[DD-r²SCANH with spin-orbit coupling] orthorhombic BaYCuSe3 (No. 63): calculated bandgap energy = 2.0 eV
[HSE06] rhombohedral Cs9Ag3As2I6 (No. 166): calculated bandgap energy = 2.3 eV
[HSE06] monoclinic RhV3S4 (No. 12): calculated bandgap energy = 0.2 eV
[r²SCAN+D4] BiSbO2S (P21/m): calculated bandgap energy = 2.2 eV
[r2SCAN] CuZnAl (F-43m): calculated bandgap energy = 0.0 eV
[HSE06] monoclinic LiZn2AlS4 (No. 7): calculated bandgap energy = 4.1 eV
[HSE06] monoclinic AgVMoO5(TeO3) (No. 14): calculated bandgap energy = 3.9 eV
[HSE06] orthorhombic Ta2NbC3 (No. 63): calculated bandgap energy = 0.0 eV
[HSE06] R-Nb2O5: calculated bandgap energy = 3.9 eV; vs experimental value: Nb2O5 (phase not stated): band gap 3.4 eV (approximate)
[HSE06] Na2MgNb4O8 (P2/m): calculated bandgap energy = 2.2 eV
[r2SCAN] Sr2As7I (P213): calculated bandgap energy = 1.9 eV
[HSE06] tetragonal Sr2Cu2CoO2S2 (No. 139): calculated bandgap energy = 2.6 eV